Simulation summary

formula	case	functional	remark	result
F_O in low-density a-InGaZnO4 (4.75 g/cm³)	first coordination shell of the O site before defect formation: Ga 1.88 Å, In 2.10 Å, In 2.22 Å, Zn 2.47 Å	r2SCAN	a learned potential made the glass; not checked against measurements; one site in one model; may include the glass's own relaxation; in a larger cell the conduction band may take its electrons	Ec − ε(+1/-1) -0.57 eV
interstitial O in amorphous In-Ga-Zn oxide (In:Ga:Zn = 2:1:3)	mean over sites	DD-PBE0	a learned potential made the glass; not checked against measurements, and a related check on crystals missed	Ec − ε(0/-2) 1.09 eV; ε(0/-2) − Ev 1.88 eV